Calculated properties

β-Si3N4 (space group P6_3/m, no. 176), O-on-N substitution, charge +1, on the N site with 3 Si at 1.73 Å, atom: N with 3 Si at 1.71 to 1.75 Å, 2.8 Å from the defect by DFT-r2SCAN => ground-state partial charge on nitrogen from Bader analysis -2.31 e, Δq_Bader(N) relative to the pristine bulk 0.00 e